* 4H-SiC in P63mc, vanadium (V, which isn't a vacancy) on Si's site next to interstitial H, 4H polytype, charge 0, spin 1, on the quasi-cubic site of Si, about Cs symmetry, nucleus: Si with 4 C at 1.85 to 1.93 Å, 2.76 Å from the atom with the most spin: HSE06 hybrid DFT (remark: the isotropic part lacks core polarization) ²⁹Si principal hyperfine coupling constant (smallest in magnitude) -18.5 MHz, ²⁹Si hyperfine parameter A2 (principal values ordered by magnitude) -19.2 MHz, largest-magnitude principal component of A(²⁹Si) -21.4 MHz